DFT results

We ran RPBE on Cu_Pt in platinum silicide (PtSi) (Pnma, orthorhombic) (remark: not checked against measurements; the crystal distorts easily, so it may depend on the cell) and found that its defect formation energy relative to the lowest-energy Cu site at the Pt-rich limit where a native defect becomes spontaneous is 0.81 eV, its defect formation energy relative to the lowest-energy Cu site at the Si-rich limit where a native defect becomes spontaneous is 0.00 eV and its ΔE_f relative to the most stable Cu site (midpoint chemical potentials) is 0.24 eV.